## baddeleyite-type hafnium oxide, S-on-O substitution (S_O), charge +1, spin 1/2, on the O site with 3 Hf at a mean 2.08 Å, about C1 symmetry
PBEsol on HSE06 geometries results
remark: this charge is never the stable one
total net spin on hafnium atoms: 0.04 electrons
total net spin on oxygen atoms: 0.47 electrons
total net spin on sulfur atoms: 0.49 electrons